First-principles data

cubic SrO2 (space group Pa-3, cubic) | hybrid DFT (HSE06) | calculated minimum direct band gap: 5.249 eV
rhombohedral RaBaSe2 (space group R-3m, rhombohedral) | SOGGA | hole effective mass (harmonic mean over directions): 0.444 m_e | modulus of rigidity (Hill average): 21.40 GPa | VRH Young's modulus: 54.35 GPa | elastic modulus C11: 66.15 GPa | elastic modulus C12: 21.59 GPa
TaV2 Laves phase (space group Fd-3m, cubic), -2% uniaxial strain along [110] | PET-OMat-S (machine-learned potential) | min. optical phonon freq. at Γ (imag. as negative): 146.0 1/cm
tetragonal Ru2Ga3 (space group I4/mmm, tetragonal) | DFT-PBEsol | ρλ perpendicular to the c-axis: 11.65 10⁻¹⁶ Ω m² | ρ0λ along c: 18.58 10⁻¹⁶ Ω m² | Voigt-Reuss-Hill Poisson ratio ν_VRH: 0.330 | vL (polycrystal): 5.377 km/s | transverse sound velocity vt of the polycrystalline aggregate: 2.706 km/s | Debye temperature from elastic wave velocities: 377.9 K
monoclinic Pt4Pd4ZnAg (space group C2/m, monoclinic) | PET-MAD-S 1.6 (machine-learned potential) | transverse sound velocity vt of the polycrystalline aggregate: 1.684 km/s | Debye temperature from elastic wave velocities: 229.0 K
Ta4InGeN2 (space group P-6m2), on the lattice of V4InGeN2 | DFT (r2SCAN) | avg. NN distance rNN: 2.223 Å | mean bond length between the Ta site and its 3 nearest neighbours: 2.083 Å
Be2SSe (space group P-4m2), -0.8% uniaxial strain along [110] | hybrid DFT (HSE06) | calculated energy gap: 3.37 eV
Cd2Sn2PAs3 (space group C2) | PET-OMat-S+D3(BJ) (machine-learned potential) | formation enthalpy: -0.06 eV/atom
monoclinic Cs2ScAlTe4 (space group C2, monoclinic), +3% biaxial strain in the (001) plane | DFT (r2SCAN) | elastic strain energy: 4.771 meV/atom | average in-plane normal stress (+ tensile, − compressive): 0.535 GPa
monoclinic BaPbS2 (space group Pm, monoclinic), on the lattice of BaSnS2 | DFT (r2SCAN) | min. optical phonon freq. at Γ (imag. as negative): 52.34 1/cm
Li3HF2 (space group C2/c) | optB88-vdW (remark: doubtful: it includes the strain energy of another functional's geometry) | E_mix (ref. LiF and LiH, both Fm-3m): 16.73 meV/atom
tetragonal ordered MgS0.5Se0.5 (space group I-42d, tetragonal) | DFT-PBEsol | bulk modulus: 53 GPa
monoclinic TiSnPt2Se8 (space group P2/m, monoclinic) | optB88-vdW | mean density of states in a window of roughly ±0.4 eV centred on EF: 0.287 states/eV per atom
hexagonal Hf4ZnGaN2 (space group P-6m2, hexagonal) | DFT-PBEsol | elastic modulus C33: 256.9 GPa | elastic modulus C44: 112.3 GPa | Voigt-Reuss-Hill Poisson ratio ν_VRH: 0.240 | vL (polycrystal): 5.001 km/s | transverse sound velocity vt of the polycrystalline aggregate: 2.923 km/s | Debye temperature from elastic wave velocities: 389.8 K
BeCu2GeSe4 (space group I-42m) | DFT (r2SCAN) | formation enthalpy: -0.43 eV/atom
monoclinic Y2AgF8 (space group C2/m, monoclinic), on the lattice of La2AgF8 | hybrid DFT (HSE06) | calculated energy gap: 0.00 eV